Formula & Case & Theory & Remark & Result \\
\hline
F_O in amorphous Ga-Zn oxide (Ga:Zn = 1:2) & O site originally coordinated by two Ga at 1.86 and 1.87 Å and one Zn at 2.00 Å & HISS & a learned potential made the glass; not checked against measurements; one site in one model; includes a lasting rearrangement of the glass & Ec − ε(+/−) -0.10 eV \\
the gas-phase dissociative ionization e⁻ + SbCl2(SMe) → SbCl(SMe)⁺ + Cl + 2 e⁻ & - & B2GP-PLYP-D3(BJ)//ωB97X-D3(BJ) & not checked against measurements & thermochemical threshold at 0 K 10.75 eV \\
Si–Ag pair (neutral atoms, isolated) & lowest-energy state found, with respect to the isolated atoms & scalar-relativistic ωB97M-V & not checked against measurements & potential energy of interaction with the atoms 0.5 Å apart 1227.3 eV; potential energy of interaction with the atoms 0.6 Å apart 703.6 eV; potential energy of interaction with the atoms 0.7 Å apart 430.6 eV; potential energy of interaction with the atoms 0.8 Å apart 272.4 eV; potential energy of interaction with the atoms 0.9 Å apart 167.3 eV; potential energy of interaction with the atoms 1 Å apart 102.2 eV \\
gaseous MoO(OH) & name: hydroxooxomolybdenum & ωB97X-D3(BJ) & - & stockholder (Hirshfeld) charge on Mo 0.60 e; net Hirshfeld charge on the single-atom oxygen ligand of the central molybdenum -0.39 e; Hirshfeld charge on the OH ligand -0.21 e; Hirshfeld atomic spin population of molybdenum 2.92; integrated spin density on the monoatomic O ligand of the central Mo (Hirshfeld partitioning) 0.02; Hirshfeld spin on the coordinated OH group 0.06 \\
amorphous-phase InGaZnO4 & O atom (bonded to 1 In and 2 Ga; 2.32 Å from the defect) at interstitial H (charge +1; as a hydroxyl; nearest metals Zn at 2.5 Å, Ga at 2.5 Å, In at 2.6 Å, In at 3.4 Å and In at 3.4 Å) & LAK on r2SCAN geometries & such values missed their lab check; a learned potential made the glass & ¹⁷O quadrupolar coupling constant C_Q 6.21 MHz \\
a-Ga-Zn-O (cation ratio Ga:Zn = 1:5) & O atom (bonded to 1 Ga and 3 Zn; to 1 Ga and 2 Zn without the defect; 3.54 Å from the defect) at interstitial H (charge -1; as a hydroxyl; nearest metals Ga at 2.4 Å, Zn at 2.5 Å, Zn at 2.5 Å, Zn at 2.6 Å and Zn at 3.0 Å) & HSE06 on r2SCAN geometries & such values missed their lab check; a learned potential made the glass; it may ionize in a larger cell; metals trap two of the electrons, and in HSE06 such forms are almost never as stable as charge +1; includes a lasting rearrangement of the glass & ¹⁷O quadrupolar coupling constant C_Q 1.82 MHz \\
amorphous Al2O3 with 7.2 OH per 100 Å² of surface & tricarbonyl(cycloheptatriene)molybdenum adsorbed on a full inhibitor layer of acetylacetone (enol) (bound by Hacac + OH* → C5H7O2* + H2O; 3.6 per nm²), less one molecule per cell,, in-plane cell area 1.11 nm² & r2SCAN+rVV10 & one patch of a glass that a learned potential made; the slab has a lower form & closest H···O contact, H of the molecule to O of the surface 2.43 Å; precursor Mo height above the top non-hydrogen atom of the undisturbed layer 1.6 Å; net QTAIM (Bader) charge of the adsorbed species -0.01 e \\
MoO2(C2H5)I* → MoO2(C2H4)I* + H* on Mo(110) & - & r2SCAN+rVV10//rev-vdW-DF2 & the same calculation in rev-vdW-DF2 missed its lab check & activation energy from the adsorbed reactant 0.54 eV \\